First-principles data

hexagonal close-packed Lu ([0001] axis strained uniaxially by -0.75%) was studied in PET-OMAD-S (machine-learned potential), where its energy relative to the unstrained cell equals 0.437 meV/atom and its uniaxial stress, positive in tension equals -0.683 GPa.
Within PBE, NbTaO$_{5}$ [Pmm2, #25] is found to have a formation energy of -2.7 eV/atom.
MgBa$_{2}$Cl$_{4}$I$_{2}$ [I4/mmm, #139] was studied in PBEsol, where its density equals 3.554 g/cm³, its mean distance to the nearest neighbour equals 2.669 Å, its lattice constant a equals 7.935 Å, its lattice constant c equals 10.31 Å and its mean distance from the Mg site to its 4 nearest neighbours equals 2.401 Å.
ZnAgLa$_{2}$ [P4/mmm, #123] was studied in BLYP, where its volume equals 29 Å³/atom.
An ultrathin sheet of MoTe$_{2}$ was studied in LDA, where its electron affinity equals 3.9 eV.
An ultrathin sheet of PtSnSe$_{4}$ (ε$_{biax}$ = +2% in plane) was studied in LDA, where its lowest optical phonon at the zone centre (negative if imaginary) equals 78.62 cm⁻¹.
hexagonal Gd$_{2}$O$_{3}$ was studied in PET-OMat-S+D3(BJ) (machine-learned potential), where its shear modulus (Hill average) equals 44.50 GPa, its Young's modulus (Hill average) equals 120.5 GPa, its elastic constant C11 equals 233.4 GPa, its elastic constant C12 equals 143.1 GPa, its elastic constant C13 equals 92.86 GPa and its elastic constant C33 equals 160.1 GPa. Experiment gives Gd2O3 (monoclinic, C2/m) a shear modulus of 58 GPa (polycrystal, 293 K, zero porosity, read from graph). Experiment gives Gd2O3 (phase not stated) a Young's modulus of 124 GPa (ceramic, containing about 2% Tb, sintered at 1500 C).
Within PBE, Sm2NiAlO6 [P4/mmm] (at 4.5 GPa) is found to have a lattice constant a of 3.754 Å, a lattice constant c of 7.435 Å, a density of 7.646 g/cm³ and a mean distance to the nearest neighbour of 2.018 Å.
Within SCAN, moissanite-6H (SiC) (initial symmetry P63mc) (remark: doubtful: it includes the strain energy of another functional's geometry) is found to have an energy relative to the R3m structure of -727.7 meV/atom.
Within r²SCAN, AlBiO$_{3}$ [R3m, #160] ((0001) biaxial strain, ε = +1.5%) (remark: doubtful) is found to have a longest distance from O to its first shell of neighbours of 2.001 Å.
AlAgTe$_{2}$ [Amm2, #38] was studied in LDA, where its density of states within about 0.2 eV of the Fermi level equals 0.230 states/eV per atom and its mean Fermi velocity equals 9.452 10⁵ m/s.
Within HSE06, ZnPb$_{2}$SeTe$_{2}$ [P3m1, #156] (P = 3 GPa) is found to have a theoretical band gap of 0.0 eV.